Computed values

pristine anatase TiO<sub>2</sub>(101), ordered monolayer of the carboxylic acid C12H24O2 (R-COOH → RCOO* + H*, R = undecyl, H* on a surface anion), 2-molecule cell, 5.17 molecules/nm² by BEEF-vdW on rev-vdW-DF2 geometries (remark: this kind of calculation missed its lab check; such changes were mostly too negative) -> change in work function after coating, taken as the vacuum-level step with band bending neglected -0.77 eV
bare W(110), ordered monolayer of the thiol C10H5F17S (R-SH → RS* + ½ H2, R = 1H,1H,2H,2H-perfluorodecyl), 2.36 molecules per nm², 1 per cell by optB88-vdW on rev-vdW-DF2 geometries (remark: this kind of calculation missed its lab check; such changes were mostly too negative; noisy by about 0.05 eV) -> change in work function after coating (Δφ) -0.21 eV
bare monoclinic WO3(001), ordered monolayer of the sulfonic acid C8H18O3S (R-SO3H → RSO3* + H*, R = octyl, H* on a surface anion), 3.69 molecules per nm², 2 per cell by r2SCAN+rVV10 on rev-vdW-DF2 geometries (remark: this kind of calculation missed its lab check; such changes were mostly too negative) -> change in work function after coating, taken as the vacuum-level step with band bending neglected -0.30 eV
bare Au(111) surface, ordered monolayer of the phosphonic acid C10H6F17O3P (R-PO(OH)2 → RPO3H* + ½ H2, R = 1H,1H,2H,2H-perfluorodecyl), 1-molecule cell, 3.43 molecules/nm² by rev-vdW-DF2 (remark: this kind of calculation missed its lab check; such changes were mostly too negative; without the herringbone reconstruction) -> change in work function after coating (Δφ) 0.85 eV
bare Cu(111) surface, ordered monolayer of the alkyne C6H10 (R-C≡CH → RCC* + ½ H2, R = butyl), 1-molecule cell, 4.55 molecules/nm² by r2SCAN+rVV10 on rev-vdW-DF2 geometries (remark: this kind of calculation missed its lab check; such changes were mostly too negative) -> change in work function after coating (Δφ) -2.11 eV
unmodified TiN (100) surface, ordered monolayer of the thiol C11H24S (R-SH → RS* + ½ H2, R = undecyl), 2-molecule cell, 4.48 molecules/nm² by optB88-vdW on rev-vdW-DF2 geometries (remark: this kind of calculation missed its lab check; such changes were mostly too negative; noisy by about 0.05 eV) -> change in work function after coating (Δφ) 0.92 eV
alpha-phase Al<sub>2</sub>O<sub>3</sub> with a clean exposed (0001) plane, ordered monolayer of the amine C10H6F17N (R-NH2 → RNH2*, R = 1H,1H,2H,2H-perfluorodecyl), 1-molecule cell, 2.56 molecules/nm² by optB88-vdW on rev-vdW-DF2 geometries (remark: this kind of calculation missed its lab check; such changes were mostly too negative) -> change in work function after coating, taken as the vacuum-level step with band bending neglected -2.05 eV
(-111) face of bare monoclinic ZrO<sub>2</sub>, ordered monolayer of the carboxylic acid C3H6O2 (R-COOH → RCOO* + H*, R = ethyl, H* on a surface anion), 2-molecule cell, 4.51 molecules/nm² by BEEF-vdW on rev-vdW-DF2 geometries (remark: this kind of calculation missed its lab check; such changes were mostly too negative) -> change in work function after coating, taken as the vacuum-level step with band bending neglected -0.79 eV
bare Mo(110) surface, ordered monolayer of the thiol C4H10S (R-SH → RS* + ½ H2, R = butyl), 2-molecule cell, 4.09 molecules/nm² by optB88-vdW on rev-vdW-DF2 geometries (remark: this kind of calculation missed its lab check; such changes were mostly too negative; noisy by about 0.05 eV) -> change in work function after coating (Δφ) -1.90 eV
unmodified AlN (10-10) surface, ordered monolayer of the thiol C8H18S (R-SH → RS* + H*, R = octyl, H* on a surface anion), 1-molecule cell, 3.24 molecules/nm² by BEEF-vdW on rev-vdW-DF2 geometries (remark: this kind of calculation missed its lab check; such changes were mostly too negative) -> change in work function after coating, taken as the vacuum-level step with band bending neglected -0.80 eV
α-quartz SiO2(0001) with 9.7 geminal silanols per nm², ordered monolayer of the aminosilane C12H29NSi (O-H* + R-SiMe2(NMe2) → O-SiMe2R* + HNMe2, R = octyl), 2.44 molecules per nm², 2 per cell by optB88-vdW on rev-vdW-DF2 geometries (remark: this kind of calculation missed its lab check; such changes were mostly too negative) -> change in work function after coating, taken as the vacuum-level step with band bending neglected -0.99 eV
bare Ru(0001) surface, ordered monolayer of the sulfonic acid C12H26O3S (R-SO3H → RSO3* + ½ H2, R = dodecyl), 1-molecule cell, 3.97 molecules/nm² by BEEF-vdW on rev-vdW-DF2 geometries (remark: this kind of calculation missed its lab check; such changes were mostly too negative) -> change in work function after coating (Δφ) -2.66 eV
bare monoclinic HfO2(-111), ordered monolayer of the amine C6H7N (R-NH2 → RNH2*, R = phenyl), 4.58 molecules per nm², 2 per cell by BEEF-vdW on rev-vdW-DF2 geometries (remark: this kind of calculation missed its lab check; such changes were mostly too negative; protons moved, so the layer isn't quite the equation's product) -> change in work function after coating, taken as the vacuum-level step with band bending neglected -1.16 eV
bare Pt(111) surface, ordered monolayer of the thiol C6H6S (R-SH → RS* + ½ H2, R = phenyl), 2-molecule cell, 5 molecules/nm² by r2SCAN+rVV10 on rev-vdW-DF2 geometries (remark: this kind of calculation missed its lab check; such changes were mostly too negative) -> change in work function after coating (Δφ) -2.46 eV
Si(111), with one H on each top Si atom, ordered monolayer of the alkene C10H20 (Si-H* + R-CH=CH2 → Si-CH2CH2R*, R = octyl), 5.21 molecules per nm², 2 per cell by r2SCAN+rVV10 on rev-vdW-DF2 geometries (remark: this kind of calculation missed its lab check; such changes were mostly too negative) -> change in work function after coating, taken as the vacuum-level step with band bending neglected -0.89 eV
bare Co(0001) surface, ordered monolayer of the thiol C8H18S (R-SH → RS* + ½ H2, R = octyl), 2-molecule cell, 5.44 molecules/nm² by rev-vdW-DF2 (remark: this kind of calculation missed its lab check; such changes were mostly too negative) -> change in work function after coating (Δφ) -1.73 eV